Computed values

TiNbZn<sub>2</sub> (P4/mmm), H<sub>i</sub><sup>×</sup> defect, 32-atom simulation cell / PBEsol / density of states within about 0.4 eV of the Fermi level: 0.660 states/eV per atom
Y<sub>5</sub>Rh<sub>2</sub>Pd (Fmmm), Rh<sub>i</sub><sup>×</sup> defect, 32-atom simulation cell / MVS / density of states within about 0.4 eV of the Fermi level: 0.751 states/eV per atom
La<sub>5</sub>TaNbO<sub>12</sub> (C2) / PBEsol / density of states within about 0.4 eV of the Fermi level: 0.102 states/eV per atom / energy of mixing from La5Nb2O12 and La5Ta2O12 in the C2/m structure: -2.062 meV/atom
Ta<sub>3</sub>V<sub>2</sub>N<sub>5</sub> (P-6m2), Va<sub>N</sub><sup>×</sup> defect (site 3 of 3), 40-atom simulation cell / HSE06 / density of states within about 0.4 eV of the Fermi level: 0.131 states/eV per atom
In<sub>3</sub>Ga<sub>3</sub>Se<sub>8</sub> (R-3m), S<sub>Se</sub> defect (next to 2 Ga and 2 In), substitution level 1/16 / HSE06 / density of states within about 0.4 eV of the Fermi level: 0.238 states/eV per atom
Hf<sub>2</sub>ZrTi<sub>3</sub>N<sub>6</sub> (Cm) / PBEsol / density of states within about 0.4 eV of the Fermi level: 0.378 states/eV per atom / shear modulus (Hill average): 172.5 GPa / Young's modulus (Hill average): 427.5 GPa / Poisson's ratio (Hill average): 0.239
CoPt<sub>2</sub>Al (P4/mmm) / r²SCAN (remark: doubtful: the run may have ended in a false, metastable or unconverged electronic or spin state) / density of states within about 0.4 eV of the Fermi level: 0.474 states/eV per atom / spin polarisation near the Fermi level: -56.97 %
Sc<sub>2</sub>Ni<sub>12</sub>P<sub>7</sub> (P-6) / HSE06 / density of states within about 0.4 eV of the Fermi level: 0.356 states/eV per atom
ScZr<sub>5</sub>Ru<sub>4</sub> (P4/mmm), Na<sub>Zr</sub> defect (site 3 of 3), substitution level 1/20 / OFR2 / density of states within about 0.4 eV of the Fermi level: 0.739 states/eV per atom
cobalt platinum nickel silicide (CoPtNiSi3) (R3m, #160), neutral antisite Pt on the Ni sublattice, 24-site supercell / PBEsol / density of states within about 0.4 eV of the Fermi level: 0.482 states/eV per atom
MgZnPt<sub>3</sub>Si (R3m) / vdW-DF3-opt2 / density of states within about 0.4 eV of the Fermi level: 0.253 states/eV per atom
monoclinic double perovskite strontium cobalt tungstate, neutral tungsten on the cobalt site, supercell size: 40 atoms / HSE06 / density of states within about 0.4 eV of the Fermi level: 0.108 states/eV per atom / spin polarisation near the Fermi level: -34.32 % / net spin moment of the cell: 11 μB / largest spin moment on one atom: 2.667 μB
ZrMn<sub>4</sub>In (F-43m), Ti<sub>Zr</sub> defect, substitution level 1/4 / r²SCAN (remark: doubtful) / density of states within about 0.4 eV of the Fermi level: 0.578 states/eV per atom / spin polarisation near the Fermi level: -2.17 % / net spin moment of the cell: 52.27 μB / largest spin moment on one atom: 3.715 μB
IrNi5Zn6 (Cmmm) / PBEsol / density of states within about 0.4 eV of the Fermi level: 0.395 states/eV per atom / shear modulus (Hill average): 47.93 GPa / Young's modulus (Hill average): 132.2 GPa / Poisson's ratio (Hill average): 0.379 / longitudinal speed of sound in a polycrystal: 4.897 km/s / transverse speed of sound in a polycrystal: 2.161 km/s
Fe4CoAl2 (R-3m), neutral Fe-on-Al antisite, 28-atom cell / PBEsol / density of states within about 0.4 eV of the Fermi level: 0.956 states/eV per atom / spin polarisation near the Fermi level: 13.98 % / net spin moment of the cell: 34.09 μB / largest spin moment on one atom: 2.425 μB
AgCuAl<sub>6</sub> (Fm-3m), v<sub>Cu</sub><sup>×</sup> defect, 32-atom simulation cell / HSE06 (remark: doubtful) / density of states within about 0.4 eV of the Fermi level: 0.340 states/eV per atom